Simulation summary

Task: estimate the HSE06 result for B at an interstitial site in zincblende Si0.5Ge0.5 (space group F-43m) (an ordered alloy, charge 0, spin 1/2, about Cs symmetry, nucleus: Ge with 1 B at 1.98 Å and 2 Si at 2.32 Å, with the most spin) (remark: this charge is never the stable one; the isotropic part lacks core polarization).
Answer: isotropic component of the germanium-73 hyperfine tensor -69.6 MHz and ⁷³Ge anisotropic hf coupling A_aniso (A∥ = A_iso + 2A_aniso) -22.0 MHz

Q: What does DD-PBE0 on HSE06 geometries give for N on a lattice site in Ge (at the measured lattice, charge 0, spin 1/2, about C3v symmetry, nucleus: Ge with 1 N at 2.10 Å and 3 Ge at 2.50 Å, 3.44 Å from the atom with the most spin) (remark: probably depends on the cell's size; sensitive to the k-mesh; rough, as it's sensitive to the k-mesh; the isotropic part lacks core polarization)?
A: The isotropic component of the germanium-73 hyperfine tensor is -0.73 MHz and the ⁷³Ge anisotropic hf coupling A_aniso (A∥ = A_iso + 2A_aniso) is -2.02 MHz.

Q: What does DD-PBE0 on HSE06 geometries give for a Ge vacancy defect in tetragonal GeO2 (charge -2, spin 1, about Ci symmetry, nucleus: Ge with 6 O at 1.74 to 1.96 Å, 1.9 Å from the atom with the most spin, mean of 2 alike) (remark: the isotropic part lacks core polarization)?
A: The isotropic component of the germanium-73 hyperfine tensor is 5.41 MHz and the ⁷³Ge anisotropic hf coupling A_aniso (A∥ = A_iso + 2A_aniso) is 0.14 MHz.